Calculated properties

Zr2Ge (I4/mcm), (111) surface / r²SCAN / workfunction 3.73 eV
Ni6GeB2 (Immm), (112) surface, no spin / r²SCAN / workfunction 4.90 eV
hexagonal Mo2SiC (P63/mmc), (10-10) slab / r²SCAN / workfunction 4.48 eV
orthorhombic YPd2Si (Pnma), (101) slab / r²SCAN / workfunction 3.08 eV
cubic CaPd3N (Pm-3m), (110) slab / r²SCAN / workfunction 3.38 eV
rhombohedral La4O4N (R-3m), (10-17) slab / r²SCAN+rVV10 / workfunction 2.13 eV
tetragonal Ti4Ni5Sb5 (I-4), (310) slab, nonmagnetic calculation / r²SCAN / workfunction 4.13 eV
orthorhombic Nb3Rh2B4 (Immm), (121) slab / r²SCAN / workfunction 4.58 eV